Task: estimate the HSE06@PBE result for AsSbSTe2 (#160) (P = 1 GPa) (remark: doubtful: the step to a band edge, which was taken from another method's bands, may not hold here).
Answer: calculated band gap 0.32 eV

Task: estimate the PBEsol0 result for zinc sulphide (#194).
Answer: calculated band gap 2.03 eV
In the lab, ZnS (sphalerite, F-43m) shows a band gap of 3.7 eV (0 K).

Q: What does DFT-PBEsol give for rutile stannic oxide ((110) biaxial strain, ε = -2.4%)?
A: The calculated band gap is 1.48 eV.
Experimentally, SnO2 (P42/mnm) has a band gap of 3.7 eV (n-type).

Task: estimate the HSEsol result for ScInGa2O6 (R3) (+0.75% biaxial strain in the (0001) plane).
Answer: calculated band gap 4.35 eV

Task: estimate the r²SCAN+rVV10 result for HfSSe (#10) ((100) biaxial strain, ε = +2.25%).
Answer: calculated band gap 0.79 eV

Task: estimate the PBE+D3(BJ) result for Sb2STe2 (#160) ((0001) biaxial strain, ε = +0.75%).
Answer: calculated band gap 0.39 eV

Task: estimate the DFT-PBEsol result for Ni2Pt2GeSi3 (#6) (biaxially strained by +1.6% in the (100) plane, cell otherwise fixed).
Answer: calculated band gap 0.00 eV

Q: What does DFT (r2SCAN) give for Ti2Al3N3O4 (#119) (P = 8 GPa)?
A: The calculated band gap is 0.00 eV.

Q: What does HSE06@PBE give for Al2YLaO6 (#123)?
A: The calculated band gap is 4.85 eV.

Q: What does TPSS give for dinickel germanide (#194) (P = 3 GPa)?
A: The calculated band gap is 0.00 eV.

Q: What does PBEsol+D3(BJ) give for Ga2AlAs2Sb (I-4m2) (+1% biaxial strain in the (001) plane)?
A: The calculated band gap is 0.38 eV.

Task: estimate the DFT-PBE result for Sn2Ge2SSe3 (#6) (shear strain of +2.25% between the [001] and [100] directions).
Answer: calculated band gap 0.78 eV